First-principles data

compound & case & theory & remark & ²⁷Al isotropic hyperfine coupling constant [MHz] & ²⁷Al anisotropic hyperfine constant b (A∥ = a + 2b) [MHz] \\
\hline
alpha-aluminum oxide & C$_{O}$–C$_{O}$ complex, charge -1, spin 1/2, about C1 symmetry, nucleus: Al with 5 O at 1.81 to 2.12 Å and 1 C at 1.99 Å, 1.99 Å from the atom with the most spin & DFT-HSE06 & the isotropic part lacks core polarization & 13.9 & 3.05 \\
2H-aluminum nitride & vanadium replacing Al, charge 0, spin 1, about C3v symmetry, nucleus: Al with 4 N at 1.88 to 1.90 Å, 3.13 Å from the atom with the most spin, mean of 6 alike & DFT-HSE06 & the isotropic part lacks core polarization & 7.53 & 0.83 \\